Computed values

Compound; Case; Functional; Remark; ¹⁷O quadrupole coupling constant (C_Q) [MHz]
amorphous InGaZnO4; O atom (bonded to 2 Ga and 2 Zn at 1.94 to 2.08 Å), defect-free, quenched sample 6; LAK on r2SCAN geometries; "such values missed their lab check; a learned potential made the glass"; -1.79